With r²SCAN, we obtain for a Ga-site vacancy close to the interface of SiO2 on the polar Al0.25Ga0.75N faces (5.8 Å deep in Al0.25Ga0.75N, measured from interface 1 (metal-polar (0001) face of Al0.25Ga0.75N against SiO2), 4 N neighbours) (remark: one site in one model; one charge is only metastable; the defect moves or rebonds away from this site; includes a wider rearrangement of the stack; not converged with the cell's size; an unsure charge correction; the same calculation in HSE06 missed its lab check) an ε(+4/+3) − E_VBM, Al0.25Ga0.75N of -0.28 eV.

Calculations on near-interface N vacancy in Al2O3/Al0.25Ga0.75N(0001) (6.1 Å deep in Al0.25Ga0.75N from interface 2, the N-polar (000-1) face of Al0.25Ga0.75N in contact with Al2O3, 4-fold Ga coordinated) with TASK (remark: one site in one model; not converged with the cell's size; the same calculation in HSE06 missed its lab check) yield an ε(+3/+1) − E_VBM, Al0.25Ga0.75N of 0.44 eV.

With TASK, we obtain for an N dangling bond bonded to two Si, close to the interface of Si3N4 on polar Al0.25Ga0.75N faces (2.8 Å into amorphous Si3N4 from interface 1 (metal-polar Al0.25Ga0.75N(0001)/Si3N4)) (remark: one site in one model; the glass itself may hold the carrier; the same calculation in HSE06 missed its lab check) an ε(0/-1) − E_VBM, Al0.25Ga0.75N of 0.96 eV.